## electron-impact fragmentation of GaH2(OH) gas into the positive ion GaH2⁺ and the negative ion OH⁻
r2SCAN-D4//ωB97X-D3(BJ) results
remark: not checked against measurements
thermochemical threshold energy at 0 K: 10.02 eV

## electron-impact ion-pair formation from gas-phase RuCl2Br2 giving RuClBr2⁺ and Cl⁻
r2SCAN-D4//ωB97X-D3(BJ) results
remark: not checked against measurements; a ground state's spin is unsure
thermochemical threshold energy at 0 K: 8.02 eV

## gas-phase dissociative electron attachment e⁻ + GeMe3F → GeMe2F⁻ + CH3
PBE0-D3(BJ)//ωB97X-D3(BJ) results
remark: not checked against measurements
thermochemical threshold energy at 0 K: 1.74 eV

## gas-phase dissociative attachment (e + CF3SO3H → OH⁻ + CF3SO2), parent molecule: trifluoromethanesulfonic acid
ωB97M-V//ωB97X-D3(BJ) results
remark: not checked against measurements
thermochemical threshold energy at 0 K: 2.03 eV

## appearance of O⁺ from gaseous TaOF2 under electron impact (co-products: TaF2 + 2 e⁻)
CCSD(T)//ωB97X-D3(BJ) results
remark: not checked against measurements; a ground state's spin is unsure
thermochemical threshold energy at 0 K: 21.52 eV

## SnF⁻ formation through loss of neutral OH in DEA to gaseous SnF(OH)
PBE0-D3(BJ)//ωB97X-D3(BJ) results
remark: not checked against measurements
thermochemical threshold energy at 0 K: 2.85 eV

## gas-phase dissociative ionization e⁻ + Sn(iPr)(NMe2)2 → Sn(iPr)(NMe2)⁺ + NMe2 + 2 e⁻
r2SCAN-D4//ωB97X-D3(BJ) results
remark: not checked against measurements
thermochemical threshold energy at 0 K: 8.09 eV

## gas-phase dissociative ionization e⁻ + ZnEt(SH) → ZnEt⁺ + SH + 2 e⁻
B2GP-PLYP-D3(BJ)//ωB97X-D3(BJ) results
remark: not checked against measurements
thermochemical threshold energy at 0 K: 10.53 eV